DFT results

r2SCAN predicts that a (121) slab of CuLiP₂N₄ (#82) (remark: may be polar) has a surface energy of 2.1 J/m².
r2SCAN gives the (0001) surface of CsLaAu2Sb2 (P63/mmc) (another cut) a surface energy of 0.6 J/m².
r2SCAN+rVV10 predicts that a (100) slab of SnHgAg₂Se₂S₂ (#5) has a surface energy of 0.3 J/m².
r2SCAN gives the (102) surface of BeZnPo2 (I-42d) a surface energy of 0.3 J/m².
r2SCAN predicts that a (101̄) slab of Mo₅TaK₂Te₆ (#6) has a surface energy of 0.1 J/m².
r2SCAN+rVV10 gives a (123̄2) slab of thallium arsenic selenide (#160) (remark: perhaps lowered by a distortion) a surface energy of 0.3 J/m².
LDA gives a (111) slab of MoZr₄Ge₃ (#140) a surface energy of 2.1 J/m².
r2SCAN predicts that a (001) slab of Hf₂LuON₃ (#63) (remark: may be polar) has a surface energy of 1.8 J/m².
r2SCAN+rVV10 gives the (211) surface of Rb8PdI6 (Pm-3m) a surface energy of 0.2 J/m².
r2SCAN gives a (100) slab of Sr₃NTe (#221) a surface energy of 0.2 J/m².
r2SCAN predicts that a (110) slab of Cd₄Te₃Se (#31) has a surface energy of 0.2 J/m².
r2SCAN+rVV10 predicts that a (110) slab of Be₂TeSe (#26) has a surface energy of 0.5 J/m².